Calculated properties

Within SevenNet-l3i5 (machine-learned potential), Ta2MoWSi2C6 (space group Cm) (+2.4% biaxial strain in the (001) plane, other dimensions held) is found to have an E$_{strained}$ − E$_{unstrained}$ of 19.95 meV/atom and an average in-plane stress (σ$_{xx}$ + σ$_{yy}$)/2 (tensile > 0) of 10.22 GPa. Within SevenNet-0 (machine-learned potential), orthorhombic Rb2PdPtO4 (space group Amm2, orthorhombic) (biaxially strained by +2.4% in the (100) plane) is found to have an E$_{strained}$ − E$_{unstrained}$ of 4.051 meV/atom and an average in-plane stress (σ$_{xx}$ + σ$_{yy}$)/2 (tensile > 0) of 1.116 GPa. Within PET-OMat-S (machine-learned potential), enargite-type Cu$_{3}$PSe$_{4}$ ((001) in-plane biaxial strain of -3%, no out-of-plane cell relaxation) is found to have an E$_{strained}$ − E$_{unstrained}$ of 19.01 meV/atom and an average in-plane stress (σ$_{xx}$ + σ$_{yy}$)/2 (tensile > 0) of -5.127 GPa. MnPt$_{3}$ (space group P4/mmm) (biaxial ε$_{∥}$ = +2.4%, (001) plane) was studied in SevenNet-0 (machine-learned potential), where its E$_{strained}$ − E$_{unstrained}$ equals 11.31 meV/atom and its average in-plane stress (σ$_{xx}$ + σ$_{yy}$)/2 (tensile > 0) equals 4.867 GPa.